First-principles data

compound	symmetry	case	functional	remark	result
NbMo	Pm-3m	-	DFT-PBE	without LO-TO splitting	highest phonon wavenumber at q = 0 (without LO–TO splitting) 249 cm^-1
HfTaTiO6	Imm2	-	DFT (r2SCAN)	-	ρ_calc 9.147 g cm⁻³; mean NN distance 2.109 Å; average nearest-neighbor distance at the 8-coordinate Ta site 2.110 Å
orthorhombic thallium bismuth molybdenum oxide TlBiMo2O6	Pmm2	+1.5% isotropic strain within the (100) plane	r2SCAN+rVV10	-	d_max from O to its first coordination shell 2.237 Å; εzz (z normal to the (100) plane) -1.265 %
cubic intermetallic Li2TlIn	F-43m	-	PET-OMat-S (machine-learned potential)	-	average volume per atom 22.1 Å³ per atom